- zinc-blende SiGe (space group F-43m), Hg on Si's site, an ordered alloy, charge -1, spin 1/2, about Cs symmetry, nucleus: Si with 4 Ge at 2.40 Å, 5.97 Å from the atom with the most spin, mean of 2 alike: DD-PBE0 on HSE06 geometries (remark: sensitive to the k-mesh) Voronoi atomic spin population ρ 0.016 electrons